* tetragonal RuRh5Pd2 (space group I4/mmm): r2SCAN atomic volume 14.0 Å³/atom